Computed values

rev-vdW-DF2 run on fragmentation of BH₂OCH(CH₂N(CH₃)₂)(CH₃) adsorbed on Ni(111) into the surface species BH₂ and 1-(dimethylamino)propan-2-olate, dmap: 1-dimethylamino-2-propoxide finished: B-O distance in the transition state (breaking bond) = 2.06 Å, magnitude of the transition state's imaginary frequency (rigid slab) = 304 cm-1, net Bader charge on the adsorbate in the transition state = -0.49 e, zero-point correction to the forward barrier = -0.01 eV
rev-vdW-DF2 run on the reaction BH2OC(CH3)(CHC(CH3)(O))* → acac* + BH2* on Rh(111), acac: acetylacetonate finished: B-O distance in the transition state (breaking bond) = 1.95 Å, magnitude of the transition state's imaginary frequency (rigid slab) = 267 cm-1, net Bader charge on the adsorbate in the transition state = -0.60 e, zero-point correction to the forward barrier = -0.01 eV
rev-vdW-DF2 run on dissociation of BOC(CH₃)(CHC(CH₃)(O))* into acac* and B* on Ir(211), acac: acetylacetonate finished: B-O distance in the transition state (breaking bond) = 2.34 Å, magnitude of the transition state's imaginary frequency (rigid slab) = 67 cm-1, net Bader charge on the adsorbate in the transition state = -0.07 e, zero-point correction to the forward barrier = -0.04 eV
rev-vdW-DF2 run on BHOC(CH₃)(CHC(CH₃)(O))* → acac* + BH* on Mo(321), acac: acetylacetonate finished: B-O distance in the transition state (breaking bond) = 1.94 Å, magnitude of the transition state's imaginary frequency (rigid slab) = 231 cm-1, net Bader charge on the adsorbate in the transition state = -1.77 e, zero-point correction to the forward barrier = -0.02 eV
rev-vdW-DF2 run on B–O bond cleavage in adsorbed BO, leaving B* and O*, on NiSi₂(111) with Si termination finished: B-O distance in the transition state (breaking bond) = 3.59 Å, magnitude of the transition state's imaginary frequency (rigid slab) = 85 cm-1, net Bader charge on the adsorbate in the transition state = -2.39 e, zero-point correction to the forward barrier = -0.03 eV